Calculations on W-substituted C54-TiSi<sub>2</sub>(131) (one Ti site, 0.6 Å below the Si/Ti-terminated surface) (unit cell with a < b < c) with rev-vdW-DF2 yield a nearest W–Ti separation of 3.11 Å.